Computed values

crystal, case, method, remark, X-ray absorption onset E_onset at the O K edge (0.25 Mb criterion) [eV], intensity-weighted mean energy of the O K-edge absorption (528–548 eV) [eV], oxygen K-edge absorption peak energy (1st of 2 peaks) [eV], energy of the 2nd of 2 maxima in the oxygen K-edge X-ray absorption spectrum [eV]
amorphous InGaZnO4 quenched at 270 K/ps, "O atom (neighbours Ga at 1.84 Å (which has 4 O), Ga at 1.91 Å (4 O), Ga at 1.96 Å (4 O)), pristine structure from quench run 3, 1 eV line broadening, absolute energy scale set by the measured peak of ZnO", LAK with a full core hole on r2SCAN geometries, such values missed their lab check; a learned potential made the glass, 532.70, 538.58, 535.0, 539.2